{"compound": "Rh-Fe compound Rh8Fe", "space_group": "I4/mmm", "method": "PBEsol", "density of states within about 0.2 eV of the Fermi level [states/eV per atom]": 1.255, "spin polarisation near the Fermi level [%]": 17.03, "largest spin moment on one atom [μB]": 2.475}
{"compound": "AlGaSSe2", "space_group": "Cm", "system": "Cm-type order, 57% pairs of dissimilar atoms", "method": "WC", "hole mass (harmonic mean over directions) [m_e]": 1.177}
{"compound": "Pt-Cu-Al compound PtCu2Al3", "space_group": "P-3m1", "method": "r2SCAN", "volume [Å³/atom]": 13.4}
{"compound": "Ca2LaPt2PdGa3", "space_group": "Amm2", "method": "HSE06", "density of states within about 0.2 eV of the Fermi level [states/eV per atom]": 0.437}
{"compound": "Pb2Sc2O5 (lead scandium oxide)", "space_group": "P4/mmm", "method": "r2SCAN+rVV10", "mean electron effective mass [m_e]": 0.27}
{"compound": "VSn2PtTe8 (vanadium tin platinum telluride)", "space_group": "P-3m1", "method": "TM", "net magnetic moment [μB/atom]": 0.13}
{"compound": "Mg-La-Ce-Sn compound MgLa3Ce3Sn", "space_group": "P-4m2", "system": "biaxially strained by +3% in the (110) plane", "method": "PBEsol", "volume [Å³/atom]": 29.6}
{"compound": "B6NP5", "space_group": "Pmm2", "system": "biaxially strained by -3% in the (001) plane", "method": "r2SCAN+D4", "onset of strong absorption (10 per μm) [eV]": 3.726, "reflectance at 589 nm [%]": 26.38, "refractive index at 589 nm": 3.112, "extinction coefficient at 589 nm": 0.016, "refractive index at 193 nm": 4.242, "extinction coefficient at 193 nm": 2.523}
{"compound": "Zr2Al2C3 (zirconium aluminum carbide)", "space_group": "C2/m", "method": "r2SCAN", "density [g/cm³]": 4.974, "mean distance to the nearest neighbour [Å]": 2.085, "lattice constant b [Å]": 3.277, "lattice constant c [Å]": 5.349, "β of the conventional cell [°]": 109.2, "mean distance from the Zr site to its 5 nearest neighbours [Å]": 2.335}
{"compound": "Ta-Pd compound TaPd7", "space_group": "C2/m", "method": "r2SCAN-L", "reflectance at 589 nm [%]": 64.80, "refractive index at 589 nm": 3.494, "extinction coefficient at 589 nm": 4.417, "refractive index at 193 nm": 0.924, "extinction coefficient at 193 nm": 1.847}
{"compound": "Fe-Co-Ni compound Fe3Co2Ni5", "space_group": "P3m1", "method": "r2SCAN", "density of states within about 0.2 eV of the Fermi level [states/eV per atom]": 0.903, "spin polarisation near the Fermi level [%]": -70.78, "largest spin moment on one atom [μB]": 2.725}
{"compound": "C22H12N2O2S", "space_group": "P-1", "system": "at 1 GPa", "method": "r2SCAN+D3(BJ)", "remark": "doubtful", "mean electron effective mass [m_e]": 4.30}